* Ba2CoSi2O7 (P-421m), (100) surface, ending in O over Ba, from the bulk band edges: hybrid DFT (HSE06) ionization energy 5.98 eV
* AgLaO2 (P63/mmc), (11-20) surface, outermost layer AgLaO2, subsurface AgLaO2, from the bulk band edges: DFT (r2SCAN) ionization energy 4.71 eV
* zirconium monosulfide (I41md), (001) surface, outermost layer Zr, subsurface S, from the bulk band edges: hybrid DFT (HSE06) ionization energy 4.63 eV
* Rb2C6O4Br2·2H2O (P21/c), (11-1) surface, ending in Br (out of BrH) over half a plane of Rb2O2, H (out of BrH) and OH, from the bulk band edges: hybrid DFT (HSE06) ionization energy 5.29 eV
* aragonite-type strontium carbonate, (001) surface, outermost layer SrO, subsurface 2 O, from the bulk band edges: hybrid DFT (HSE06) ionization energy 5.82 eV
* ZnBeSi2P4 (I-4), (110) surface, outermost layer BeSiP2, subsurface ZnSiP2, from the bulk band edges: hybrid DFT (HSE06) ionization energy 6.07 eV
* In8As7P (F-43m), (100) surface, outermost layer half a layer of In, subsurface As3P, from the bulk band edges: hybrid DFT (HSE06) ionization energy 4.89 eV
* SnRb2Te5 (I4/mcm), (110) surface, outermost layer half a layer of Rb, subsurface Te, from the bulk band edges: hybrid DFT (HSE06) ionization energy 3.41 eV
* AlAg2BSe4 (I-4), (110) surface, outermost layer Se, subsurface AgAl, from the bulk band edges: DFT (r2SCAN) ionization energy 5.70 eV
* B-tantalum(V) oxide, (20-1) surface, outermost layer O, subsurface O (out of 3 O), Ta, O, 2 O (out of 3 O) and Ta, from the bulk band edges: hybrid DFT (HSE06) ionization energy 10.52 eV
* Sr2CaMoO6 (P21/c), (001) surface, ending in O over 2 Sr, from the bulk band edges: hybrid DFT (HSE06) ionization energy 5.53 eV
* BiSb3S6 (P21/m), (001) surface, outermost layer S, subsurface S and Sb, from the bulk band edges: hybrid DFT (HSE06) ionization energy 6.34 eV
* Ba3SrF8 (I4/mmm), (112) surface, ending in F over 3 F, from the bulk band edges: DFT (r2SCAN) ionization energy 7.89 eV
* WFeMn2O6 (P1), (001) surface, outermost layer Mn, subsurface 3 O, from the bulk band edges: r2SCAN+U ionization energy 5.94 eV
* CuYSe2 (C2/m), (100) surface, outermost layer Cu, subsurface Se, from the bulk band edges: DFT (r2SCAN) ionization energy 5.24 eV
* T-yttrium orthoniobate, (001) surface, outermost layer 2 O, subsurface YNb, from the bulk band edges: DFT (r2SCAN) ionization energy 7.72 eV
* CaZrO3 (R-3c), (10-11) surface, ending in CaO over O, from the bulk band edges: DFT (r2SCAN) ionization energy 6.28 eV
* Ba2CdH6P4O16 (P21/c), (001) surface, outermost layer O (out of BaO), subsurface 2 H, from the bulk band edges: hybrid DFT (HSE06) ionization energy 9.32 eV
* 15R-ZnS (R3m), (01-12) surface, ending in half a plane of S over Zn, S, Zn and S, from the bulk band edges: hybrid DFT (HSE06) ionization energy 6.97 eV [measured: ZnS (phase not stated): ionisation energy = 7.5 eV]
* MgB7 (Imma), (110) surface, ending in half a plane of B over B, from the bulk band edges: DFT (r2SCAN) ionization energy 5.12 eV
* patronite vanadium tetrasulphide (C2/c), (11-1) surface, outermost layer 2 S, subsurface S, from the bulk band edges: r2SCAN+rVV10 ionization energy 5.24 eV
* scandium orthoarsenate (Cmcm), (001) surface, outermost layer half a layer of Sc, subsurface O, from the bulk band edges: hybrid DFT (HSE06) ionization energy 6.88 eV
* RhEuSr3O6 (R-3c), (02-21) surface, outermost layer O, subsurface SrEuO (out of SrEuO2) and O, from the bulk band edges: DFT (r2SCAN) ionization energy 3.26 eV
* CaSrO2 (R-3m), (21-34) surface, outermost layer CaSrO2, subsurface CaSrO2, from the bulk band edges: DFT (r2SCAN) ionization energy 4.11 eV